Hf$_{4}$Ru$_{5}$Ta (No. 123) by r²SCAN (remark: 64% if the elements aren't told apart) -> percentage of total facet area from the dominant form in the equilibrium morphology 39 %
S$_{2}$Sc$_{3}$Si (No. 71) by r²SCAN (remark: 95% if the elements aren't told apart) -> percentage of total facet area from the dominant form in the equilibrium morphology 62 %
AlTa$_{8}$ (No. 148) by r²SCAN (remark: 53% if the elements aren't told apart) -> percentage of total facet area from the dominant form in the equilibrium morphology 26.8 %
ordered Ta$_{0.75}$Nb$_{0.25}$ (No. 123) by r²SCAN (remark: 57% if the elements aren't told apart) -> percentage of total facet area from the dominant form in the equilibrium morphology 37 %